Calculated properties

the reaction CH2CHCH* → CH2CCH* + H* on Al/Rh-terminated RhAl(110) precovered with 5.9 Al(CH3) per nm², 1.01 nm² cell by optB88-vdW//rev-vdW-DF2 (remark: the same calculation in rev-vdW-DF2 missed its lab check on clean surfaces' barriers; the barrier may be far too high, as the path may not begin at the reactant's lowest pose; the layer rearranges into a higher form than its reference, and a lower one may exist; only an estimate, as no saddle converged) => transition-state destabilisation relative to the clean surface, both energies referenced to the gas (positive = less stable) 1.87 eV